Computed values

crystal	symmetry	functional	volume [Å³/atom]
Ba3Re2O7	Cmcm	HSE06	14.5